r2SCAN+SOC gives monoclinic Ga5P4Sb in Cm, no. 8 an effective mass of electrons of 0.26 m_0.
HSE06 hybrid DFT gives orthorhombic Au4Ba3 in Immm, no. 71 a calculated band gap of 0.00 eV.
HSE06 hybrid DFT predicts that orthorhombic lithium zirconate(010) surface in Cmmm, no. 65 (slab thickness = 4.7 Å) has a ⟨d_NN⟩ of 2.095 Å, a separation of the film's two opposite outermost atomic planes of 2.731 Å and a minimum distance between any two atoms of 2.095 Å.
r2SCAN+D3(BJ) predicts that a nanosheet of monoclinic Zr4HfSe10 in C2/m, no. 12 (1L) has an E_vac − E_VBM of 5.96 eV.